1. low-density amorphous structure of InGaZnO4 at 4.75 grams per cubic centimetre, O atom (neighbours Ga at 1.82 Å (which has 4 O), Zn at 1.95 Å (4 O), In at 2.08 Å (5 O)), defect-free, quenched sample 4, 1 eV broadening, energy scale calibrated to ZnO's measured peak: r²SCAN with a full core hole (remark: such values missed their lab check; a learned potential made the glass) X-ray absorption onset E_onset at the O K edge (0.25 Mb criterion) 531.89 eV, absorption-weighted mean photon energy ⟨E⟩ at the O K edge from 528 to 548 eV 538.71 eV, energy of the 1st of 3 peaks in the oxygen K-edge X-ray absorption spectrum 533.9 eV, absorption peak position E_peak at the O K edge (peak 2 of 3) 539.5 eV, O K-edge photoabsorption peak location (no. 3 of 3) 541.5 eV